PBEsol ΔSCF on r2SCAN+rVV10 geometries run on bare MgO(100), surface Mg atom (bonded to 3 O, and to Cl of the adsorbate; 0.4 Å above the adsorbate-free surface's top heavy atom) beside the adsorbed product of the step TiCl4 → TiCl3* + Cl*, coverage 0.71 per nm² (remark: its lab check passed, but had no case like this; the product may have lower forms) finished: Mg 2p3/2 chemical shift referenced to the substrate's own Mg 2p3/2 line = 0.50 eV